Crystal & Space group & Case & Theory & Result \\
\hline
GaInTe & P3m1 & - & r2SCAN+rVV10, harmonic & root-mean-square displacement of Te along one axis at 298 K by r2SCAN with dispersion forces 0.1119 Å \\
Na₂CsP & Pmmn & - & DFT-r2SCAN & lattice thermal conductivity in its best direction at 300 K by the Boltzmann equation in r2SCAN 1.58 W/(m K) \\
Ti2TaGe2 & P4/mbm & (201) surface & DFT-r2SCAN & surface energy 2.0 J/m2 \\
NaY2RuO6 & P21/c & - & DFT-HSE06 & calculated band gap 2.8 eV \\
Ag2GeTeSe2 & Imm2 & - & r2SCAN, with independent particles & film's extinction coefficient k at 365 nm 1.36; film's refractive index n at 365 nm 3.01 \\
AgMg₂Sc₂ & I4/mmm & - & revTPSS & magnetic moment 0.0 μB/atom \\
BeCu₂GeS₄(110) surface & I4̄ & - & DFT-r2SCAN & surface energy 1.0 J/m2 \\
cristobalite-type BPO₄ & I4̄ & element: B & r2SCAN, harmonic & root-mean-square displacement of B along one axis at 298 K by r2SCAN 0.069 Å \\